the reaction PtF2* → PtF* + F* on Pt(111) by harmonic transition-state theory on RPBE//rev-vdW-DF2 => log10 k_fwd (s⁻¹) at 200 °C 12.6, log10 k_fwd (s⁻¹) at 300 °C 12.7, log10 k_fwd (s⁻¹) at 400 °C 12.8, 300 °C reverse rate constant per site at unit coverages, log10(k/s⁻¹) 9.5
*N₂H₄ → *NH₂NH + *H on CH₂CHCHCH₂*-precovered Mo(110), 1.8 CH₂CHCHCH₂* nm⁻², in-plane cell area 1.12 nm² by harmonic transition-state theory on optB88-vdW//rev-vdW-DF2 (remark: the same calculation in rev-vdW-DF2 missed its lab check on clean surfaces' barriers; the layer has a lower arrangement that the search missed) => log10 k_fwd (s⁻¹) at 200 °C 9.5, log10 k_fwd (s⁻¹) at 300 °C 10.2, log10 k_fwd (s⁻¹) at 400 °C 10.6, 300 °C reverse rate constant per site at unit coverages, log10(k/s⁻¹) -2.0